formula, symmetry, case, method, work function [eV]
ZnRhP, "Pnma, #62", (001) surface, DFT (r2SCAN), 4.51
Hf2TiTa2OsAu2, Pmma, (001) surface, DFT (PBEsol), 4.84